When NaAl(CO3)2 [R-3] is calculated with r2SCAN meta-GGA, the ρ$_{calc}$ is 2.91 g/cm3, the formation energy with respect to competing phases is -83 meV per atom and the crystal binding energy relative to isolated atoms is 5.78 eV per atom.
When orthorhombic Cs$_{3}$PdSb [#63] is calculated with r2SCAN+rVV10, the ρ$_{calc}$ is 4.68 g/cm3, the formation energy with respect to competing phases is 67 meV per atom, the crystal binding energy relative to isolated atoms is 2.31 eV per atom and the DOS at the Fermi level is 0.22 per eV per atom.
We ran r2SCAN meta-GGA on LaNi8BeSi4 [I4/mcm] and found that its ρ$_{calc}$ is 7.16 g/cm3, its formation energy with respect to competing phases is 6 meV per atom, its crystal binding energy relative to isolated atoms is 5.17 eV per atom and its DOS at the Fermi level is 0.69 per eV per atom.
When CsCuS [Cmcm] is calculated with DFT (PBE), the ρ$_{calc}$ is 3.25 g/cm3 and the crystal binding energy relative to isolated atoms is 3.20 eV per atom.
When hexagonal manganese(II) carbodiimide (MnCN$_{2}$) [#194] is calculated with r2SCAN meta-GGA, the ρ$_{calc}$ is 3.48 g/cm3, the formation energy with respect to competing phases is -12 meV per atom and the crystal binding energy relative to isolated atoms is 5.41 eV per atom.
We ran r2SCAN meta-GGA on palladinite (palladium monoxide) (ISPIN = 1) and found that its ρ$_{calc}$ is 8.13 g/cm3, its crystal binding energy relative to isolated atoms is 4.06 eV per atom and its DOS at the Fermi level is 0.19 per eV per atom. When PdO (P42/mmc) is measured, the density is 8.3 g/cm³ and the cohesive energy is 741 kJ/mol (heats of formation).
We ran r2SCAN meta-GGA on orthorhombic Ir$_{5}$Lu$_{7}$Te$_{8}$ [#38] and found that its ρ$_{calc}$ is 10.36 g/cm3 and its crystal binding energy relative to isolated atoms is 5.30 eV per atom.
We ran DFT (PBE) on rhombohedral As$_{2}$UY [#166] and found that its ρ$_{calc}$ is 8.11 g/cm3, its formation energy with respect to competing phases is -10 meV per atom, its crystal binding energy relative to isolated atoms is 5.26 eV per atom and its DOS at the Fermi level is 0.71 per eV per atom.
We ran r2SCAN meta-GGA on tetragonal SbVZr [#129] and found that its ρ$_{calc}$ is 7.56 g/cm3, its formation energy with respect to competing phases is 55 meV per atom, its crystal binding energy relative to isolated atoms is 4.83 eV per atom and its DOS at the Fermi level is 0.67 per eV per atom.
We ran r2SCAN meta-GGA on rhombohedral Nd$_{13}$Rh$_{4}$Sb$_{9}$Te$_{4}$ [#146] (ISPIN = 1) and found that its ρ$_{calc}$ is 7.17 g/cm3 and its DOS at the Fermi level is 0.132 per eV per atom.
We ran r2SCAN meta-GGA on tetragonal Ga$_{4}$La [#139] and found that its ρ$_{calc}$ is 6.79 g/cm3, its crystal binding energy relative to isolated atoms is 3.62 eV per atom and its DOS at the Fermi level is 0.31 per eV per atom.
We ran r2SCAN meta-GGA on KPbI3F2 [I4mm] and found that its ρ$_{calc}$ is 4.80 g/cm3, its formation energy with respect to competing phases is 17 meV per atom and its crystal binding energy relative to isolated atoms is 2.89 eV per atom.
When tetragonal I$_{2}$Pd$_{2}$S [#141] is calculated with r2SCAN meta-GGA, the ρ$_{calc}$ is 5.42 g/cm3, the formation energy with respect to competing phases is 15 meV per atom and the crystal binding energy relative to isolated atoms is 3.08 eV per atom.
When Co3GeSi2 [P212121] is calculated with r2SCAN meta-GGA, the ρ$_{calc}$ is 7.69 g/cm3, the formation energy with respect to competing phases is 56 meV per atom, the crystal binding energy relative to isolated atoms is 4.86 eV per atom and the DOS at the Fermi level is 0.17 per eV per atom.
When monoclinic potassium manganese oxide KMnO2 [C2/m] is calculated with r2SCAN+U+rVV10, the ρ$_{calc}$ is 3.99 g/cm3 and the formation energy with respect to competing phases is 6 meV per atom.
We ran r2SCAN meta-GGA on monoclinic CuO$_{5}$Pd$_{4}$ [#6] and found that its ρ$_{calc}$ is 7.77 g/cm3, its formation energy with respect to competing phases is 15 meV per atom, its crystal binding energy relative to isolated atoms is 4.07 eV per atom and its DOS at the Fermi level is 0.20 per eV per atom.
We ran r2SCAN+rVV10 on hexagonal AsMgRb [#194] and found that its ρ$_{calc}$ is 3.26 g/cm3 and its crystal binding energy relative to isolated atoms is 2.59 eV per atom.
When LiMn2O4 [Fd-3m] is calculated with r2SCAN meta-GGA, the ρ$_{calc}$ is 4.58 g/cm3 and the crystal binding energy relative to isolated atoms is 4.89 eV per atom. Measurements on it find a density of 4.2 g/cm³ (spinel, theoretical (X-ray) density).
When orthorhombic ClI$_{2}$Mo [#63] is calculated with r2SCAN+rVV10, the ρ$_{calc}$ is 4.89 g/cm3, the formation energy with respect to competing phases is 9 meV per atom and the crystal binding energy relative to isolated atoms is 3.22 eV per atom.
When Ag2YTe2I [R3m] is calculated with r2SCAN meta-GGA, the ρ$_{calc}$ is 5.76 g/cm3, the formation energy with respect to competing phases is 67 meV per atom and the crystal binding energy relative to isolated atoms is 3.43 eV per atom.
We ran DFT (PBE) on K3Cu3P2 [R-3m] and found that its ρ$_{calc}$ is 3.20 g/cm3, its formation energy with respect to competing phases is -52 meV per atom and its crystal binding energy relative to isolated atoms is 2.86 eV per atom.
When NaOH [R3m] is calculated with r2SCAN+rVV10, the ρ$_{calc}$ is 2.29 g/cm3, the formation energy with respect to competing phases is 47 meV per atom and the crystal binding energy relative to isolated atoms is 3.53 eV per atom. When NaOH (Cmcm) is measured, the density is 2.03 g/cm³ and the cohesive energy is 999.75 kJ/mol, or 3.4539 eV per atom (enthalpy of atomisation at 298.15 K).
When hexagonal CLi$_{5}$N$_{3}$ [#187] is calculated with r2SCAN meta-GGA, the ρ$_{calc}$ is 1.69 g/cm3, the formation energy with respect to competing phases is 39 meV per atom and the crystal binding energy relative to isolated atoms is 3.90 eV per atom.
We ran r2SCAN meta-GGA on hexagonal BRe$_{3}$Si$_{2}$Ti$_{3}$ [#189] (ISPIN = 1) and found that its ρ$_{calc}$ is 10.61 g/cm3, its crystal binding energy relative to isolated atoms is 6.58 eV per atom and its DOS at the Fermi level is 0.53 per eV per atom.